Calculated properties

Compound  Space group  Case  Functional  Remark  Calculated electronic band gap [eV]
ZnAg6Al  P-6m2  -  HISS  -  0.00
MgPb<sub>3</sub>Sn<sub>2</sub>S<sub>6</sub>  C2/m  at 4 GPa  PBE0  doubtful: differences from other cells or methods may come from unequal k-meshes, smearings or other settings  0.85
Ca<sub>2</sub>AgAuO<sub>4</sub>  C2/m  -  CAM-B3LYP  -  5.20
HfW<sub>2</sub>O<sub>8</sub>  P-3m1  -1.6% biaxial strain in the (0001) plane  LDA+SOC  -  3.43
Hf<sub>2</sub>ZrTaN<sub>4</sub>  P3m1  -  hybrid DFT (HSE06)  -  0.00
RaTe  Fm-3m  -  hybrid DFT (HSE06)  -  2.60
Ag<sub>2</sub>GaBTe<sub>2</sub>Se<sub>2</sub>  C2  -  hybrid DFT (HSE06)  -  1.75
InAl2N3  I-4m2  +3% uniaxial strain along [110], other dimensions held  HLE17  -  1.98